First-principles data

r2SCAN run on Ti4IrNi3 (R-3m), +0.8% biaxial strain in the (0001) plane finished: calculated bandgap = 0.00 eV
vdW-DF2 run on Ru2NiAl3 (P4/mmm), -1.6% uniaxial strain along [001] finished: calculated bandgap = 0.00 eV
HSE06 run on In3Al4P4As3 (R3m), at 1.5 GPa finished: calculated bandgap = 1.33 eV
HSE06 run on C6H8Cl2N2Pd (P2/c), +2% biaxial strain in the (010) plane, other dimensions held finished: calculated bandgap = 2.95 eV
PBE0@PBE run on Ta2NbSbO10 (Pm) finished: calculated bandgap = 4.30 eV
r2SCAN run on NaIBr2 (R-3m) finished: calculated bandgap = 1.43 eV
PBEsol run on chalcopyrite ZnGeAs2 (I-42d) finished: calculated bandgap = 0.15 eV; vs experiment: band gap = 1.16 eV (thermal gap, extrapolated to 0 K, conductivity)
r²SCAN0 run on BeCdHg4Zn2Te8 (Cm) finished: calculated bandgap = 1.55 eV
HSE06 run on MgZr2Pt4Zn (R-3m) finished: calculated bandgap = 0.00 eV
r2SCAN run on TlInBiH (P3m1) finished: calculated bandgap = 0.37 eV
TPSS run on K5H4Br (R-3m) finished: calculated bandgap = 4.01 eV
PBEsol run on ScMn2Al5 (I4/mmm), +1.6% biaxial strain in the (001) plane finished: calculated bandgap = 0.00 eV
GW (G0W0 from PBE) run on Rb2SrZn2S4 (C2/m) finished: calculated bandgap = 3.64 eV
B3LYP run on CdHg4Se2Te3 (I-4m2) finished: calculated bandgap = 0.25 eV
DD-r²SCANH run on NaInTiF6 (P312) finished: calculated bandgap = 4.97 eV
evGW0@PBEsol run on In2Hf2O7 (C2/m), on the lattice of Ga2Hf2O7 finished: calculated bandgap = 3.16 eV
HSE06 run on Cu2MnHfS4 (I-42m) finished: calculated bandgap = 2.76 eV
LDA run on YNbGe (I4/mmm) finished: calculated bandgap = 0.00 eV
TPSS run on TaAs (I41md) finished: calculated bandgap = 0.00 eV
AM05 run on SrPtPb6 (P4/mmm) finished: calculated bandgap = 0.00 eV
PBEsol run on HfPdAu6 (C2/m), C2/m order with 83% unlike pairs finished: calculated bandgap = 0.00 eV
PBEsol run on Mn3SO8 (P2) (remark: not the ground state) finished: calculated bandgap = 0.00 eV
SCAN run on Ba2Zr2N5 (P4/mmm) finished: calculated bandgap = 0.00 eV
vdW-DF-C09 run on SnCd4Te5 (R3m) finished: calculated bandgap = 0.70 eV